Calculated properties

According to PBE, the (11-20) surface of ordered Cd0.5Hg0.5S (R3m) (4.2-Å-thick slab) has a surface energy per unit area of 0.20 J/m2.
At the rSCAN level, the (111) surface of antifluorite Mg2Ge (7.3-Å-thick slab) (remark: doubtful: it includes the strain energy of another functional's geometry) shows a surface energy per unit area of 0.63 J/m2.
According to PET-OMAD-S (machine-learned potential), the (11-20) surface of zinc tin nitride (ZnSnN2) (P-6m2) (3.7-Å-thick slab) has a surface energy per unit area of 1.07 J/m2.
At the PET-OMAD-S (machine-learned potential) level, the (110) surface of niobium antimonide (NbSb2) (C2/m) (13.4-Å-thick slab) shows a surface energy per unit area of 1.13 J/m2.
At the LDA level, the (11-20) surface of wurtzite InN (P63mc) (3.5 Å film) (remark: doubtful: it includes the strain energy of another functional's geometry) shows a surface energy per unit area of 1.38 J/m2.
According to MACE-MPA-0 (machine-learned potential), the (110) surface of ThSiO4 (I41/amd) (5.0-Å-thick slab) has a surface energy per unit area of 1.11 J/m2.
According to PBE, the (100) surface of Ga5AsSb4 (I-4m2) (4.3 Å film) has a surface energy per unit area of 0.37 J/m2.
At the LDA level, the (001) surface of tetragonal BaO2 (I4/mmm) (10.4-Å-thick slab) (remark: doubtful: it includes the strain energy of another functional's geometry) shows a surface energy per unit area of 0.44 J/m2.
According to LDA, the (110) surface of zirconium platinum silicide (ZrPtSi) (F-43m) (8.6-Å-thick slab) (remark: doubtful: it includes the strain energy of another functional's geometry) has a surface energy per unit area of 2.41 J/m2.
According to PBEsol, the (11-20) surface of sodium tin phosphide (NaSnP) (P63mc) (3.9-Å-thick slab) (remark: doubtful: it includes the strain energy of another functional's geometry) has a surface energy per unit area of 0.57 J/m2.
When the (110) surface of GaAs (F-43m) is measured, the surface energy is 0.86 J/m² (zinc-blende, (110) face). According to RPBE, the (110) surface of zinc-blende GaAs (F-43m) (10.1-Å-thick slab) (remark: doubtful: it includes the strain energy of another functional's geometry) has a surface energy per unit area of 0.45 J/m2.
At the PBEsol level, the (11-20) surface of In2AsSb (P3m1) (6.7 Å film) shows a surface energy per unit area of 0.43 J/m2.
At the PET-OMAD-S (machine-learned potential) level, the (10-10) surface of niobium carbide (Nb2C) (P-3m1) (16.3-Å-thick slab) shows a surface energy per unit area of 2.93 J/m2.
In experiments on CaF2 (Fm-3m), the surface energy is 0.45 J/m² (298 K). At the PBE level, the (010) surface of cotunnite-type CaF2 (7.1-Å-thick slab) (remark: doubtful: it includes the strain energy of another functional's geometry) shows a surface energy per unit area of 0.48 J/m2.
According to PET-OMat-S (machine-learned potential), the (10-10) surface of wurtzite CdTe (11.9-Å-thick slab) has a surface energy per unit area of 0.17 J/m2.
At the MACE-MPA-0+D3(BJ) (machine-learned potential) level, the (11-20) surface of magnesium sulfide (MgS2) (R-3m) (7.9-Å-thick slab) shows a surface energy per unit area of 0.84 J/m2.